Simulation summary

## HfO2/SiO2 gate stack on Si(110), O atom (bonded to 1 Si at 1.61 Å and 1 Hf at 1.96 Å with an angle of 133°; 0.8 Å into the amorphous SiO2 from the SiO2/HfO2 interface nearest the channel's lower face) in a stack
r2SCAN ΔSCF on HSE06 geometries results
remark: atoms' shifts narrowly missed their lab check; one small model of the interface
O 1s BE shift (vs. mean line inside the a-SiO2 on top of the channel): -1.27 eV

## amorphous InGaZnO4 (a-InGaZnO4), O atom (neighbours Ga at 1.87 Å (which has 4 O), Zn at 1.97 Å (4 O), Zn at 2.04 Å (4 O), Zn at 2.16 Å (3 O); 2.62 Å from the defect) at an O vacancy holding two H (charge 0; as two H on metals; the missing O was bonded to 3 In and 1 Zn; nearest metals In at 1.8 Å, Zn at 2.0 Å, In at 2.2 Å, In at 2.6 Å and Ga at 3.5 Å)
LAK ΔSCF on r2SCAN geometries results
remark: not checked against measurements; a learned potential made the glass; includes a lasting rearrangement of the glass
O 1s XPS binding energy shift vs. the mean over O atoms in the defect-free film: 0.55 eV

## monoclinic ZrO2 (space group P21/c), Rh on Zr's site, charge -1, atom: O with 3 Zr at 2.07 to 2.13 Å, 2.9 Å from the defect
r2SCAN ΔSCF results
remark: such values missed their lab check
O 1s BE shift referenced to the same crystallographic site in the pristine host: -0.83 eV
O 1s core-level binding energy shift relative to the average over O sites in the perfect crystal: -0.61 eV
initial-state O 1s binding-energy shift with respect to the corresponding site in the pristine crystal: -0.81 eV
core-hole screening component of the oxygen 1s XPS chemical shift vs. the same crystallographic site in the defect-free crystal: -0.02 eV

## amorphous In-Ga-Zn oxide (In:Ga:Zn = 2:1:3), O atom (of those within 4 Å) whose 1s level changes most at an O vacancy (charge 0)
r2SCAN ΔSCF results
remark: not checked against measurements; a learned potential made the glass; some sites may ionize in a larger cell; some sites include a lasting rearrangement of the glass
mean shift in O 1s core-electron binding energy (ΔCEBE) across 8 sites, measured from the oxygen average in the defect-free film: -0.24 eV
O 1s chemical shift with respect to the average O 1s binding energy in the defect-free film, lowest of 8 sites: -1.06 eV
highest O 1s core-level shift among 8 sites, relative to the mean O 1s binding energy of the defect-free film: 0.29 eV
1σ spread of the O 1s core-level binding-energy shift over 8 sites: 0.45 eV